Calculated properties

Sn₂GeSe₆ (space group C2/m), sheet, layer count 1; rev-vdW-DF2; formation energy per atom -0.18 eV atom⁻¹
K2WO3S (space group P-1), Sb substituting for S, 1 in 4; r2SCAN+D3(BJ); total magnetic moment per cell 1 μ_B; largest atomic spin magnetic moment 0.339 μ_B
In3GaTe2Se2 (space group R3m), neutral Te vacancy (site 1 of 2), 32-atom cell, from the pure elements; r2SCAN+D3(BJ); E_form 2.00 eV
CsSnSe₃ (space group P1̄); PBEsol; formation energy per atom -0.68 eV atom⁻¹
MgSc₂Co (110) (space group P4/mmm), 4.4 Å thick film; WC (remark: doubtful: it includes the strain energy of another functional's geometry); specific surface energy 1.31 J/m2
Ru₅PdGa₅Pb (space group P1), widely separated impurity pair; HSEsol; average DOS within approximately ±0.4 eV of the Fermi level 0.278 states/eV per atom
CdZnSe₂ (space group Pmn2₁); PET-MAD-S 1.6 (machine-learned potential); formation energy per atom -0.81 eV atom⁻¹
Pu2Pt2In (space group P4/mbm), (100) surface, 3.8 Å film; PBEsol (remark: not the ground state); specific surface energy 1.41 J/m2